Computed values

Within DFT (PBEsol), NaAgCd2In2S6 (Pm) is found to have a modulus of rigidity (Hill average) of 12.86 GPa, a VRH-averaged elastic modulus E of 35.65 GPa, a ν (Hill average) of 0.386, a polycrystalline longitudinal sound velocity of 4.010 km/s, a shear sound speed (polycrystalline) of 1.730 km/s and a Debye temperature from elastic constants of 198.9 K. ordered Al0.5Ga0.5NbO4 (P-1) was studied in MACE-MPA-0 (machine-learned potential), where its modulus of rigidity (Hill average) equals 67.66 GPa, its VRH-averaged elastic modulus E equals 180.7 GPa, its highest Γ-point phonon frequency of the simulation cell equals 783.4 1/cm, its ν (Hill average) equals 0.336, its polycrystalline longitudinal sound velocity equals 7.208 km/s and its shear sound speed (polycrystalline) equals 3.585 km/s. Within PET-MAD-S 1.6 (machine-learned potential), Ba3Sr3Bi2SbCl3 (Cm) is found to have a modulus of rigidity (Hill average) of 11.92 GPa, a VRH-averaged elastic modulus E of 30.29 GPa, a highest Γ-point phonon frequency of the simulation cell of 135.3 1/cm, a mixing enthalpy with respect to R3m BaSrSbCl and R3m BaSrBiCl of 1.191 meV/atom, a ν (Hill average) of 0.271 and a polycrystalline longitudinal sound velocity of 2.826 km/s. As2Te3 (arsenic(III) telluride) (C2/m) was studied in PET-MAD-S 1.6+D3(BJ) (machine-learned potential), where its modulus of rigidity (Hill average) equals 20.38 GPa, its VRH-averaged elastic modulus E equals 51.45 GPa and its ν (Hill average) equals 0.262. CuSbTe (Pnma) was studied in DFT (r2SCAN), where its modulus of rigidity (Hill average) equals 22.84 GPa, its VRH-averaged elastic modulus E equals 59.72 GPa, its ν (Hill average) equals 0.307, its polycrystalline longitudinal sound velocity equals 3.672 km/s, its shear sound speed (polycrystalline) equals 1.937 km/s and its Debye temperature from elastic constants equals 211.2 K. Within EAM (force field), Ag6Cu (Immm) is found to have a modulus of rigidity (Hill average) of 32.96 GPa, a VRH-averaged elastic modulus E of 89.97 GPa, a ν (Hill average) of 0.365, a polycrystalline longitudinal sound velocity of 3.892 km/s, a shear sound speed (polycrystalline) of 1.796 km/s and a Debye temperature from elastic constants of 236.6 K. Within EAM (force field), Ta3W2Mo (Cmmm) is found to have a modulus of rigidity (Hill average) of 97.85 GPa, a VRH-averaged elastic modulus E of 257.5 GPa and a ν (Hill average) of 0.316. Within PET-OMAD-S (machine-learned potential), Ba2Au6Ge3 (P-62m) is found to have a modulus of rigidity (Hill average) of 9.81 GPa, a VRH-averaged elastic modulus E of 28.22 GPa, a single-crystal elastic constant C11 of 122.8 GPa, a single-crystal elastic constant C12 of 67.49 GPa, a single-crystal elastic constant C13 of 51.93 GPa and a single-crystal elastic constant C33 of 108.1 GPa. Within PET-MAD-S 1.6 (machine-learned potential), V11Ru (Immm) is found to have a modulus of rigidity (Hill average) of 41.46 GPa, a VRH-averaged elastic modulus E of 113.5 GPa, a ν (Hill average) of 0.369, a polycrystalline longitudinal sound velocity of 5.402 km/s, a shear sound speed (polycrystalline) of 2.461 km/s and a Debye temperature from elastic constants of 348.0 K. Within EAM (force field), Ni2AuCu (P4mm) is found to have a modulus of rigidity (Hill average) of 37.09 GPa, a VRH-averaged elastic modulus E of 100.8 GPa, a single-crystal elastic constant C11 of 171.0 GPa, a single-crystal elastic constant C12 of 74.43 GPa, a single-crystal elastic constant C13 of 111.6 GPa and a single-crystal elastic constant C33 of 139.4 GPa. Within PET-OMat-S (machine-learned potential), Y3Pt2Ga4 (C2/m) is found to have a modulus of rigidity (Hill average) of 44.12 GPa, a VRH-averaged elastic modulus E of 113.5 GPa, a ν (Hill average) of 0.287, a polycrystalline longitudinal sound velocity of 4.165 km/s, a shear sound speed (polycrystalline) of 2.278 km/s and a Debye temperature from elastic constants of 277.2 K. CsIO3 (Pmn21) was studied in SevenNet-0 (machine-learned potential), where its modulus of rigidity (Hill average) equals 10.04 GPa, its VRH-averaged elastic modulus E equals 25.08 GPa, its ν (Hill average) equals 0.249, its polycrystalline longitudinal sound velocity equals 2.533 km/s, its shear sound speed (polycrystalline) equals 1.465 km/s and its Debye temperature from elastic constants equals 173.2 K. Within PET-OMAD-S (machine-learned potential), Ca2ZnNBi (P4/mmm) is found to have a modulus of rigidity (Hill average) of 51.80 GPa, a VRH-averaged elastic modulus E of 123.2 GPa, a single-crystal elastic constant C11 of 134.6 GPa, a single-crystal elastic constant C12 of 23.32 GPa, a single-crystal elastic constant C13 of 32.58 GPa and a single-crystal elastic constant C33 of 149.8 GPa. Within MACE-MPA-0 (machine-learned potential), ordered Hg0.5Zn0.5S (Cm) is found to have a modulus of rigidity (Hill average) of 21.84 GPa, a VRH-averaged elastic modulus E of 58.24 GPa, a ν (Hill average) of 0.333, a polycrystalline longitudinal sound velocity of 3.858 km/s, a shear sound speed (polycrystalline) of 1.929 km/s and a Debye temperature from elastic constants of 225.4 K. Within SevenNet-l3i5 (machine-learned potential), Ba2ZnAgPb2 (C2/m) is found to have a modulus of rigidity (Hill average) of 13.02 GPa, a VRH-averaged elastic modulus E of 34.52 GPa, a highest Γ-point phonon frequency of the simulation cell of 131.7 1/cm, a mixing enthalpy with respect to P63/mmc BaZnPb and P63/mmc BaAgPb of -7.366 meV/atom, a ν (Hill average) of 0.326 and a polycrystalline longitudinal sound velocity of 2.697 km/s. Ru2Co3Ni9Zn2 (Fmm2) was studied in MACE-MPA-0 (machine-learned potential), where its modulus of rigidity (Hill average) equals 94.14 GPa, its VRH-averaged elastic modulus E equals 242.8 GPa, its highest Γ-point phonon frequency of the simulation cell equals 245.7 1/cm, its mixing enthalpy with respect to P4/mmm RuNi6Zn and P4/mmm RuCo6Zn equals 0.402 meV/atom, its ν (Hill average) equals 0.290 and its polycrystalline longitudinal sound velocity equals 5.869 km/s.